Simulation summary

formula; system; method; remark; spin density integrated over the atom's Voronoi cell [electrons]
Si-I; In_Si–Zn_Si, charge 0, spin 1/2, about Cs symmetry, nucleus: Si with 3 Si at 2.33 to 2.37 Å and 1 Zn at 2.38 Å, with the most spin, mean of 2 alike; DD-PBE0 on HSE06 geometries; the cell is far too small for this state; 0.091